Simulation summary

Q: What does r2SCAN meta-GGA give for LiIO2F2 [Cmcm]?
A: The calculated minimum direct band gap is 4.95 eV and the calculated SOC-corrected band gap is 4.69 eV.

Q: What does r2SCAN meta-GGA give for Sc4MgO [C2/c]?
A: The Sc 3d contribution to N(E_F) in states per eV per Sc atom is 1.10 and the O 2p contribution to N(E_F) in states per eV per O atom is 0.042.

Q: What does r2SCAN meta-GGA give for AgCu2MnSe4 [I-42m]?
A: The B_0 is 61 GPa.

Task: estimate the r2SCAN meta-GGA result for Ta6Cu8Be15 [Fm-3m].
Answer: imaginary part of the interband dielectric function at 0.5 eV 91, imaginary part of the interband dielectric function at 0.75 eV 42, imaginary part of the interband dielectric function at 1 eV 62, imaginary part of the interband dielectric function at 1.25 eV 42, imaginary part of the interband dielectric function at 1.5 eV 38 and imaginary part of the interband dielectric function at 2 eV 22